Task: estimate the DFT-r2SCAN result for TaLaBa2O6 in Cmc21.
Answer: ΔEf -3.28 eV atom⁻¹

Task: estimate the DFT-PBE result for Co2FeB in I-4.
Answer: maximum on-site magnetic moment 2.28 μ_B, saturation magnetisation μ_0M_s 1.37 T, spin polarization ratio at the Fermi energy (absolute value) 43 % and ferromagnetic stabilization energy relative to the lowest competing magnetic order 82 meV per magnetic atom

Task: estimate the HSEsol result for NbLiI2Br4 in C2.
Answer: net magnetization 0.00 μB per atom

Task: estimate the DFT-r2SCAN result for ZnPtLiNa in F-43m.
Answer: bulk modulus B 69 GPa

Task: estimate the DFT-PBE result for Li2BC5 in Cmcm.
Answer: ΔEf -0.12 eV atom⁻¹

Q: What does r2SCANh give for TiCa2O4 in Pnma?
A: The volume is 14.7 Å^3/atom.

Q: What does the RPA on formation and cohesion (on PBEsol's orbitals) give for alpha-MoO3?
A: The ACFDT-RPA formation energy is -1.85 eV atom⁻¹ and the cohesive energy E_coh from ACFDT-RPA is 5.25 eV atom⁻¹.
When it is measured, the formation enthalpy is -756 kJ/mol (298 K) and the cohesive energy is 5.5367 eV per atom (rhombic, 0 K).

Task: estimate the DFT-PBE result for NbLa2LiO6 in P21/c.
Answer: net magnetization 0.00 μB per atom

Task: estimate the DFT-r2SCAN result for Cu2CoSnS4 in I-42m.
Answer: saturation magnetisation μ_0M_s 0.00 T and ferromagnetic stabilization energy relative to the lowest competing magnetic order -27 meV per magnetic atom

Task: estimate the DFT-r2SCAN result for AgCuCs2C4 in I4/mmm.
Answer: ΔEf 0.28 eV atom⁻¹

Q: What does r2SCAN, on the structure from r2SCAN give for WO2 in P21?
A: The ε∞ (r2SCAN) is 9.85.

Q: What does r2SCAN+rVV10 give for Rb2K2O3 in C2/m?
A: The computed band gap Eg is 1.96 eV.

Task: estimate the DFT-PBE result for HgNa2O2 in I4/mmm.
Answer: ρ 5.72 g cm⁻³, energy relative to the most stable decomposition products -173 meV/atom and cohesive energy Ec 2.80 eV atom⁻¹

Task: estimate the r2SCAN+rVV10 result for AuI in Pmma (spin polarisation off).
Answer: computed band gap Eg 1.50 eV

Q: What does DFT-r2SCAN give for HgKSb in P63/mmc?
A: The ΔEf is -0.47 eV atom⁻¹.

Task: estimate the DFT-PBE result for ReK2F6 in P-3m1.
Answer: ρ 4.30 g cm⁻³, energy relative to the most stable decomposition products -58 meV/atom and cohesive energy Ec 4.33 eV atom⁻¹